Calculated properties

a-HfO2 with F coverage of 6.7 nm⁻², surface Hf atom (bonded to 5 O and F, and to Cl of the adsorbate; 3.2 Å below the adsorbate-free surface's top heavy atom) beside reacted HCl (split into Cl (on Hf) and H (on O)), surface coverage 0.84 nm⁻² by HSE06 ΔSCF on r2SCAN+rVV10 geometries (remark: its lab check passed, but had no case like this; one small patch, and a learned potential made the glass; the surface is metastable, as it has a lower form; other products may be lower; less sure for a transition metal in a compound) -> core-level Hf 4f7/2 binding-energy shift (relative to the substrate's own line) 0.53 eV